Calculated properties

Compound & Space group & System & Functional & Remark & Isotropic ⁹¹Zr hyperfine coupling a [MHz] \\
\hline
monoclinic ZrO$_{2}$ & P2$_{1}$/c & Ca$_{Zr}$–Ti$_{Zr}$ pair, charge -1, spin 1/2, about C1 symmetry, nucleus: Zr with 7 O at 1.99 to 2.35 Å, 2.19 Å from the atom with the most spin & PBEsol on HSE06 geometries & this charge is never the stable one; the isotropic part is numerically unsure by about 3 MHz; the isotropic part lacks core polarization & 8.85 \\